Simulation summary

The band of the antisymmetric C-H stretch of CH3 bonded to N (the lower in wavenumber of 2 such; 9 modes per cell) at the reacting site after the step S-H* + Hf(NMe2)4 → S-Hf(NMe2)3* + HNMe2 on fully passivated Ge(100)-2×1 with one SH on each dimer atom along one side of the row and one H on each along the other (cell area 1.3 nm²) was studied in PBEsol (remark: not checked against measurements; the product may have lower forms), where its surface-normal component of the infrared intensity per cell equals 110 km/mol.

The band of the rock of CH3 bonded to N (mixed with the antisymmetric N-C stretch of CH3 bonded to N; the 3rd highest in wavenumber of 3 such; one mode per cell) at the reacting site after the step SiMe3(NMe2) → SiMe3* + NMe2* on bare Ag(111) surface (cell area 1.2 nm²) was studied in r²SCAN+rVV10 (remark: not checked against measurements; the product may have lower forms), where its surface-normal component of the infrared intensity per cell equals 0.0 km/mol.

Within PBEsol, the band of the bend of OH bonded to two Zr (mixed with the antisymmetric Zr-O stretch of OH bonded to two Zr; the 4th highest in wavenumber of 4 such; one mode per cell) at the reacting site after the step O-H* + HfCl4 → O-HfCl3* + HCl on hydroxylated (001)-oriented monoclinic ZrO₂ surface with 7.5 × 10¹⁴ bridging OH/cm² (cell area 1.1 nm²) (remark: not checked against measurements; the product may have lower forms; less sure, as it couples to atoms that were held; rough, from few k-points) is found to have an infrared intensity per cell, sum of the two in-plane polarizations of 140 km/mol.

Within r²SCAN+rVV10, the band of the symmetric N-H stretch of NH2 bonded to Si (2 modes per cell) at the reacting site after the step N-H* + HfCl4 → N-HfCl3* + HCl on β-Si₃N₄(101̄0) covered with NH₂ (4.5 nm⁻²) and NH (4.5 nm⁻²) (cell area 1.3 nm²) (remark: not checked against measurements; the product may have lower forms) is found to have a surface-normal component of the infrared intensity per cell of 17 km/mol.

Within r²SCAN+rVV10, the band of the symmetric C-H stretch of CH3 bonded to N (one mode per cell) at the reacting site before the step O-Hf(NEtMe)(OH)2* + H2O → O-Hf(OH)3* + HNEtMe (earlier: Hf(NEtMe)4 binds at O-H and loses NEtMe as HNEtMe, then H2O replaces the grafted group's NEtMe with OH, releasing HNEtMe (twice)) on α-cristobalite SiO₂(101) slab bearing 4.9 single silanols (≡Si-OH) per square nanometer of surface (cell area 1.6 nm²) (remark: not checked against measurements) is found to have a surface-normal component of the infrared intensity per cell of 0.6 km/mol.

Within r²SCAN+rVV10, the band of the O-H stretch of hydrogen-bonded OH bonded to Ga and Hf (one mode per cell) at the reacting site after the step O-HfCl3* + H2O → O-HfCl2(OH)* + HCl (earlier: HfCl4 binds at O-H and loses Cl as HCl) on amorphous InGaZnO₄ surface model (OH coverage = 6.9 nm⁻²) (cell area 1.2 nm²) (remark: not checked against measurements; one small patch, and a learned potential made the glass; other bonds also changed, which the equation doesn't show; the product may have lower forms) is found to have a surface-normal component of the infrared intensity per cell of 5.0 km/mol.

The band of the antisymmetric C-H stretch of CH3 bonded to N (mixed with the C-H stretch of CH3 bonded to N; the 3rd highest in wavenumber of 3 such; 2 modes per cell) at the reacting site after the step Hf(NMe2)4 → Hf(NMe2)3* + NMe2* on AlN(101̄0) (bare) (cell area 0.9 nm²) was studied in r²SCAN+rVV10 (remark: not checked against measurements; the product may have lower forms), where its surface-normal component of the infrared intensity per cell equals 37 km/mol.

The band of the rock of CH3 bonded to C (mixed with the C-C stretch of CH3 bonded to C; one mode per cell) at the reacting site after the step EtSH → SEt* + H* (EtSH dissociates at a bond to H) on bare Cu(111) surface (cell area 0.9 nm²) was studied in rev-vdW-DF2 (remark: not checked against measurements; the product may have lower forms), where its surface-normal component of the infrared intensity per cell equals 2.5 km/mol.

The band of the rock of SiH3 bonded to Si (2 modes per cell) at the reacting site after the step Si2H6(g) → Si2H5* + H* (at two bonded surface atoms (bare Si and bare Si)) on Si(110) slab with H atoms on the remaining surface sites (cell area 1.3 nm²) was studied in r²SCAN+rVV10 (remark: not checked against measurements; the product may have lower forms), where its surface-normal component of the infrared intensity per cell equals 12 km/mol.

Within r²SCAN+rVV10, the band of the Hf-O stretch of O bonded to Hf and Mo (mixed with the Mo-Cl stretch of Cl bonded to Mo; one mode per cell) at the reacting site after the step MoCl5 → MoCl4* + Cl* on adsorbate-free monoclinic HfO₂(1̄11) (cell area 1.3 nm²) (remark: not checked against measurements; the product may have lower forms) is found to have a surface-normal component of the infrared intensity per cell of 1.1 km/mol.

The band of the bend of GeH bonded to three Si (2 modes per cell) at the reacting site after the step Si-H* + Hf(NEtMe)4 → Si-Hf(NEtMe)3* + HNEtMe on H/Si₀.₅Ge₀.₅(100)-(2×1) with two H per dimer (one on each atom) (cell area 1.2 nm²) was studied in r²SCAN+rVV10 (remark: not checked against measurements; one random arrangement of the alloy; the product may have lower forms), where its surface-normal component of the infrared intensity per cell equals 0.5 km/mol.

The band of the rock of CH2 bonded to two C (mixed with the rock of CH3 bonded to C; one mode per cell) at the reacting site after the step O-H* + Ru(EtCp)2 → O-Ru(EtCp)* + EtCpH on hydroxylated α-Al₂O₃(0001) slab bearing 15.3 bridging OH per square nanometer of surface (cell area 1.4 nm²) was studied in rev-vdW-DF2 (remark: not checked against measurements; the product may have lower forms), where its surface-normal component of the infrared intensity per cell equals 3.1 km/mol.